DFT results

compound, symmetry, theory, remark, result
scandium molybdenum oxide Sc2MoO6, "P21/c, monoclinic", r2SCAN, -, magnetic moment per atom 0.00 μB/atom
silver copper aluminum sulfide AgCuAl2S4, "Pc, monoclinic", r2SCAN, -, formation enthalpy -0.93 eV per atom
Y4Ge, Pbcm, r2SCAN, -, density 4.74 g/cm3; formation energy ΔEcp relative to the most competing phases 81 meV/atom; E_coh per atom 4.49 eV per atom; DOS at EF 0.53 per eV per atom
ruthenium tantalum oxide RuTaO5, "Pbam, orthorhombic", r2SCAN, -, cell volume per atom 12.0 A^3/atom
FeIn2SiSe6, "P-1, triclinic", r²SCAN+rVV10, -, magnetic moment per atom 0.00 μB/atom
RuB3, Pmm2, r2SCAN, -, density 6.60 g/cm3; formation energy ΔEcp relative to the most competing phases 59 meV/atom; E_coh per atom 6.39 eV per atom; DOS at EF 0.15 per eV per atom
Mg2Sc2Se5, P-1, r²SCAN+rVV10, -, density 4.38 g/cm3; formation energy ΔEcp relative to the most competing phases 12 meV/atom; E_coh per atom 4.58 eV per atom
zinc nitride Zn2N, "P-3m1, trigonal", r2SCAN, -, cell volume per atom 12.7 A^3/atom
SnPO3Cl3, C2/m, r2SCAN, -, density 2.92 g/cm3; formation energy ΔEcp relative to the most competing phases 25 meV/atom; E_coh per atom 4.06 eV per atom
Ga2SiTe5, P21, r²SCAN+rVV10, -, cell volume per atom 31.4 A^3/atom
lithium barium holmium oxide Li3BaHoO4, "Pnma, orthorhombic", r2SCAN, 4f levels left out, calculated minimum direct band gap 3.96 eV
VSi6C6HS2, "P3m1, trigonal", r2SCAN, the magnetic order is undecided, magnetic moment per atom 0.04 μB/atom